First-principles data

Formula & Space group & System & Theory & Result \\
\hline
ordered Cs$_{0.5}$K$_{0.5}$Br & #123 & - & PBEsol & bulk modulus K 14 GPa \\
YCu & Pm-3m & - & PBEsol & average volume per atom 20.1 A^3/atom \\
Ca1 Ge2 & #164 & - & PBEsol & bulk modulus K 54 GPa \\
C2 Ge1 Pb1 & #115 & - & LDA & conduction-band effective mass 0.31 mₑ \\
La1 Zn1 & #221 & -1% biaxial strain in the (110) plane & PBEsol & density of states within about 0.2 eV of the Fermi energy 0.993 states/eV per atom; mean magnitude of the group velocity on the Fermi surface 4.482 10⁵ m/s; ħω_p (directional average) 5.154 eV; ρ$_{0λ}$ averaged over transport directions 10.49 10⁻¹⁶ Ω m²; total energy per atom referenced to zero strain 1.719 meV/atom; mean biaxial stress (tension positive) -1.140 GPa \\
InAlSb2 & P-4m2 & on the lattice of GaAlSb2 & r2SCAN & computed bandgap 1.02 eV \\
KLiTe & P4/nmm & -1% uniaxial strain along [001] & vdW-DF-cx & computed direct band gap 2.610 eV \\
Al2 As2 In1 N1 & #119 & +2% biaxial strain in the (001) plane & LDA & total energy per atom referenced to zero strain 6.131 meV/atom; mean biaxial stress (tension positive) 2.688 GPa \\